Crystal; Symmetry; Theory; Lightness (L*); CIELAB a* (+ red, − green); CIE 1976 b* coordinate; CIELAB chroma C*
tetragonal MnAu4Bi; P4/mmm; r2SCAN; 84; -1; 8; 8
orthorhombic Sr2MgIr2Ga; Ibam; r2SCAN; 80; 2; 2; 3
rhombohedral Ba2Pd2Ag15; R-3m; r2SCAN; 84; 1; 8; 8
monoclinic Cs2TlCu2Cl6; C2/m; r2SCAN+U+rVV10; 30; 8; -5; 10